DFT results

1. Ti4C2BiAs in P-6m2: r2SCAN meta-GGA reflectivity for light of wavelength 450 nm 43 %, reflectivity for light of wavelength 550 nm 46 %, reflectivity for light of wavelength 633 nm 52 %, reflectivity for light of wavelength 650 nm 52 %
2. KLiHfTe3 in P21/m: r²SCAN+rVV10 Li–Te nearest-neighbor distance 2.70 angstrom, Hf–Te nearest-neighbor distance 2.80 angstrom, K–Te nearest-neighbor distance 3.49 angstrom
3. PbRuP2O8 in C2/m, #12: r2SCAN meta-GGA energy above the convex hull 4 meV atom⁻¹, atomisation energy per atom 5.15 eV per atom, calculated density 5.29 g/cm^3, heat of formation with spin-orbit effects included -1.904 eV per atom
4. C14H10Cl2N2O in P-1, #2: r²SCAN+SOC magnitude of the valence-band spin splitting 0.00 meV, k-linear spin-splitting coefficient of the valence band 0.00 eV Å, spin splitting ΔCB 0.00 meV, spin-splitting coefficient αCB 0.00 eV Å
5. tau-phase Co21U2B6: r2SCAN meta-GGA ε′(633 nm) -2.7, imaginary relative permittivity (2nk) at 633 nm 28
6. Bi4ZnY2 in P-4m2, #115: r²SCAN+rVV10 CIE 1976 lightness 76, CIELAB a* 1, b* -3, chroma (C*ab) 4
7. TaAmAlO5 in C2/c, #15: r2SCAN meta-GGA number of electrons in occupied 3p states per Al atom 0.6, centroid of the occupied Al 3p PDOS (E_VBM = 0) -7.08 eV, number of electrons in occupied 6d states per Am atom 0.9, centroid of the occupied Am 6d PDOS (E_VBM = 0) -6.27 eV, number of electrons in occupied 5f states per Am atom 6.8, centroid of the occupied Am 5f PDOS (E_VBM = 0) -0.19 eV
8. MoCrAlO6 in P4_2nm, #102: r²SCAN+U ab-plane effective electron mass 1.6 m₀, electron effective mass along [001] 20 m₀
9. Ir3BaSi7 in R-3c, #167: r2SCAN meta-GGA mean imaginary dielectric constant ε₂ due to interband transitions at wavelengths of 800 to 2500 nm 16
10. BaSrCuGe3 in Fmmm: r2SCAN meta-GGA average volume of barium atoms by Bader partitioning 27.2 Å3, average volume of strontium atoms by Bader partitioning 20.8 Å3, average volume of copper atoms by Bader partitioning 20.2 Å3, average volume of germanium atoms by Bader partitioning 27.9 Å3
11. Y4MgAg3 in Pmmm: r2SCAN meta-GGA ωp 3.38 eV, vF,rms 3.78 ×10⁵ m/s, ρλ 18.3 ×10⁻¹⁶ Ω m², smallest principal plasma frequency 2.98 eV, plasma frequency along the direction where it is highest 4.00 eV, ρλ product along the best axis 13.5 ×10⁻¹⁶ Ω m²
12. Ru2Ca2B2C in C2/m, #12: r2SCAN meta-GGA mean imaginary dielectric constant ε₂ due to interband transitions at wavelengths of 800 to 2500 nm 18